| Compound | Symmetry | Case | Functional | Remark | Result | observed |
|---|---|---|---|---|---|---|
| CuAl5 | Pmmn | at 4.5 GPa | GGA-PBE | - | DOS within ~0.4 eV of E_F 0.389 states/eV per atom | - |
| fcc Au | - | - | DFT-LDA | - | bulk modulus K 193 GPa | bulk modulus = 180 GPa (fcc) |
| BiTaTe4 | Pmn21 | - | DFT-LDA | doubtful: it includes the strain energy of another functional's geometry | formation energy -0.1 eV/atom | - |
| GaAl5As6 | Pm | - | PET-MAD-S 1.6+D3(BJ) (machine-learned potential) | - | formation energy -0.6 eV/atom | - |
| PtS2 | P-3m1 | +0.8% uniaxial strain along [1-100] | PET-MAD-S 1.6+D3(BJ) (machine-learned potential) | doubtful: it relaxed to a cell whose proportions differ from the given one's by over 8% | strain-induced change in total energy 0.541 meV atom⁻¹; uniaxial stress (+ tensile, − compressive) 1.127 GPa | - |
| ScTaO4 | I-4m2 | -1.5% uniaxial strain along [100] | GGA-PBEsol | - | V/N 13 Å³/atom | - |
| NaLiS2 | P3m1 | - | WC | - | computed band gap E_g 1.1 eV | - |
| SrMnSbF | P4/nmm | -0.75% biaxial strain in the (001) plane | r2SCAN meta-GGA | - | ε_zz (z normal to the (001) plane) 0.830 % | - |